First-principles data

DFT (PBEsol) run on (112̄0) CuPt-ordered GaInSb₂ surface (R3m), 4.5 Å film finished: IP = 4.86 eV
DFT (PBE) run on AlIn₃O₆ (R3), neutral interstitial lithium atom, 40-atom cell, from the pure elements (remark: doubtful: it includes the strain energy of another functional's geometry) finished: formation energy E_f = 0.03 eV
DFT (PBEsol) run on (100) NbFeO₄ surface (Cmmm), 13.0 Å film (remark: not the ground state) finished: surface formation energy = 0.99 J m-2
DFT (PBEsol) run on Al4P3As (Cm), neutral Al vacancy (site 2 of 4), 32-atom cell finished: average outward breathing displacement of the defect's nearest neighbours = -0.113 Å, maximum displacement of a host atom from its unrelaxed position = 0.152 Å
DFT (PBEsol) run on Mo4W2C3Si3 (P321) finished: electronic DOS in a window of about ±0.4 eV centered on the Fermi energy = 0.450 states/eV per atom, energy of mixing ΔE_mix (reference states: Mo₂CSi and W₂CSi, both in space group P6̄m2) = -3.365 meV per atom
WC run on Al₂Ga₃As₅ (Cm), substitutional zinc on the gallium site (site 2 of 2), 1 in 9 (remark: doubtful: it includes the strain energy of another functional's geometry) finished: energy of substitution = 0.95 eV
PET-OMat-S+D3(BJ) (machine-learned potential) run on Ga₅Sb₄As (I4̄) finished: bulk modulus K = 53 GPa
PET-OMat-S (machine-learned potential) run on Co₆ZrSi₅Ge (P6mm) finished: cell volume per atom = 12.2 Å3/atom